Q: What does MS0 give for Hf2IrPtCu2Al2 in Fmm2, no. 42 (remark: doubtful: it includes the strain energy of another functional's geometry)?
A: The formation energy per atom is -0.7 eV atom⁻¹.